Calculated properties

- Tl₂SnF₂Br₃Cl (No. 8): r2SCAN+rVV10 mean Cl NN distance 2.437 angstrom, mean Br NN distance 2.599 angstrom
- KGeF₂Cl (No. 11): PBEsol mean Cl NN distance 2.424 angstrom
- At2BrCl5 (Cm): rVV10 mean Cl NN distance 2.585 angstrom, mean Br NN distance 2.932 angstrom
- Cs₂WOBr₂Cl₃ (No. 42): r2SCAN mean Cl NN distance 2.449 angstrom